With DFT (r2SCAN), we obtain for NiZnBi (P21/m) a resistivity times mean free path along worst axis of 24.6 ×10⁻¹⁶ Ω m².

With r2SCAN+rVV10, we obtain for AgBSe2 (C2/m, No. 12) a volume of 24 Å³/atom.